DFT results

NaLiPbGeCl6 [R3] by DFT-PBEsol → bulk modulus 16 GPa
AgInSnSe4 [Imma] by DFT-PBEsol → density of states within about 0.4 eV of the Fermi level 0.300 states/eV per atom